Calculated properties

Crystal  System  Functional  Remark  Result
amorphous In-Ga oxide (In:Ga = 1:2)  Ga atom (bonded to 4 O; 3.67 Å from the defect) at interstitial H (charge -1; as a hydroxyl; nearest metals Ga at 2.5 Å, Ga at 2.5 Å, Ga at 2.5 Å, Ga at 2.6 Å and In at 2.8 Å)  HSE06 on r²SCAN geometries  such values missed their lab check; a learned potential made the glass; metals trap two of the electrons, and in HSE06 such forms are almost never as stable as charge +1; includes a lasting rearrangement of the glass  quadrupole coupling C_Q of ⁷¹Ga 15.1 MHz
amorphous In-Ga-Zn oxide (In:Ga:Zn = 4:1:1)  Ga atom (bonded to 4 O; 3.19 Å from the defect) at interstitial H (charge -1; as H on metal; nearest metals In at 1.8 Å, Zn at 2.0 Å, In at 2.6 Å, Ga at 3.0 Å and Ga at 3.2 Å)  LAK on r²SCAN geometries  such values missed their lab check; a learned potential made the glass; usually not the lowest form at this charge  quadrupole coupling C_Q of ⁷¹Ga 11.4 MHz
amorphous GaZnO_x (Ga/Zn = 1/1)  Ga atom (bonded to 4 O; 3.99 Å from the defect) at interstitial H (charge -1; as H on metal; nearest metals Ga at 1.5 Å, Zn at 2.1 Å, Ga at 2.7 Å, Zn at 2.9 Å and Ga at 3.1 Å)  DFT (r2SCAN)  such values missed their lab check; a learned potential made the glass; usually not the lowest form at this charge; includes a lasting rearrangement of the glass  quadrupole coupling C_Q of ⁷¹Ga 10.8 MHz; field-gradient asymmetry η 0.51
amorphous In-Ga-Zn oxide (In:Ga:Zn = 1:2:1)  Ga atom (bonded to 4 O; 3.81 Å from the defect) at an O vacancy holding one H (charge -1; as H on metal; the missing O was bonded to 2 In, 1 Ga and 1 Zn; nearest metals Zn at 1.9 Å, In at 2.3 Å, In at 2.3 Å, Ga at 2.5 Å and In at 3.4 Å)  LAK on r²SCAN geometries  such values missed their lab check; a learned potential made the glass; it may ionize in a larger cell; metals trap two of the electrons, and in HSE06 such forms are almost never as stable as charge +1  quadrupole coupling C_Q of ⁷¹Ga 12.6 MHz